Calculated properties

We ran GGA-PBEsol on the (001) surface of CrTh2N3 [Immm] and found that its surface formation energy is 1.45 J/m².

When the pyrite-type platinum pernitride(100) surface is calculated with r²SCAN, the surface formation energy is 2.39 J/m².

We ran GGA-PBEsol on the NaCr5C9Se8(001) surface [C2/m] and found that its surface formation energy is 0.04 J/m².

We ran r²SCAN on the Cs2CaTe2(110) surface [Ibam] and found that its surface formation energy is 0.19 J/m².

When the Ba8Mn8O21(111) surface [C2] is calculated with r²SCAN, the surface formation energy is 1.01 J/m².

We ran r²SCAN on the CrRu4Ga2Al(001) surface [I4/mmm] and found that its surface formation energy is 2.40 J/m².

When the LaMn2SiC(100) surface [Cmcm] is calculated with r²SCAN, the surface formation energy is 1.68 J/m².

When the Nb6Mn6ZnGaSi4(2-1-12) surface [P3] is calculated with r²SCAN, the surface formation energy is 2.08 J/m².

When the VB4(101) surface [Pnnm] is calculated with r²SCAN, the surface formation energy is 2.18 J/m².

We ran r²SCAN on the (201) surface of LiMg3Co4Mn8S16 [P-4m2] and found that its surface formation energy is 0.77 J/m².

We ran r²SCAN on the TaFeC(110) surface [P4/mmm] and found that its surface formation energy is 2.11 J/m².

When the Ti4MoNi3(001) surface [Pmm2] (spin polarization neglected) is calculated with r²SCAN, the surface formation energy is 1.64 J/m².